Computed values

When ZrNb₅Au₂ (P-4m2, tetragonal) is calculated with optB88-vdW (remark: doubtful: it includes the strain energy of another functional's geometry), the energy of mixing from Nb3Au and Zr3Au in the Pm-3n structure is -2.906 meV/atom.